DFT results

formula	symmetry	case	theory	remark	result
Al12Mo	No. 204	-	r2SCAN meta-GGA	-	electron-phonon resistivity at 300 K 23.0 μΩ cm
CuGeO3	No. 14	calculated at 600 K	r2SCAN meta-GGA	-	lattice thermal conductivity κ_L 5.8 W/(m K); isotopically pure κ_ph 5.9 W/(m K); κ_lat (grain size 100 nm) 4.6 W/(m K); phonon thermal diffusivity 1.6 mm²/s; volumetric heat capacity at constant volume 3.71 MJ/(m³ K); heat-capacity-weighted anharmonic linewidth (% of frequency) 2.6
Ag2SnTe4Zn	No. 82	calculated at 300 K	r2SCAN+rVV10	-	cubic anharmonic force as a percentage of the harmonic force at classical thermal displacements 24; percentage contribution of four-phonon processes to the scattering of heat-carrying phonons 29; coherences' conductivity κ_C as a percentage of total lattice thermal conductivity 6
Ca6FeN5	No. 193	-	r2SCAN meta-GGA	-	one-dimensional rms displacement of Ca atoms at 0 K 0.049 Å; one-dimensional rms displacement of Fe atoms at 0 K 0.041 Å; one-dimensional rms displacement of N atoms at 0 K 0.064 Å
Ag5(PO4)Se	P4/nmm	-	r2SCAN meta-GGA	without LO-TO splitting	maximum zone-center phonon frequency (no LO-TO splitting) 1000 1/cm
Sr2YAgSe4	P2/m	-	r2SCAN+rVV10	-	one-dimensional rms displacement of Ag atoms at 298 K 0.274 Å; one-dimensional rms displacement of Sr atoms at 298 K 0.103 Å; one-dimensional rms displacement of Y atoms at 298 K 0.095 Å; one-dimensional rms displacement of Se atoms at 298 K 0.100 Å
L12 MnNi3	Pm-3m	-	DFT (PBEsol)	-	300 K current-weighted mean free path of conduction electrons 20 nm; conductivity spin polarization (σ_maj − σ_min)/(σ_maj + σ_min) 62 %
Ni2O4Ti	No. 227	-	PBEsol+U	-	high-frequency relative permittivity 5.16; ε_0 − ε_∞ 5.64; n 2.27; birefringence Δn 0.000; sub-gap reflectivity R 0.151; electronic polarizability α_e 10.1 Å³ per formula unit